Simulation summary

W₂NiPt (space group Pmmm) / PBEsol / B_0: 302 GPa
La₂SeF₂Cl₂ (space group R-3m) / PET-MAD-S 1.6+D3(BJ) (machine-learned potential) / B_0: 48 GPa
CoNi₂Al₃ (space group P4/mmm) / PBEsol / B_0: 179 GPa
In₄GaNAs₄ (space group I-4) / PET-OMAD-S (machine-learned potential) / B_0: 65 GPa